Compound & Case & Functional & Remark & Harmonic wave number of the lowest-energy mode in the band [cm⁻¹] & Upper end of the band's harmonic frequency range [cm⁻¹] \\
\hline
clean Si(001)-(2×1) surface & band of the P-H stretch of PH2 bonded to Si (2 modes per cell) at the reacting site after the step PH3(g) → PH2* + H* (at the two atoms of one dimer (bare Si and bare C)), 2.4 nm² surface cell & r2SCAN+rVV10 & the product may have lower forms & 2343 & 2377 \\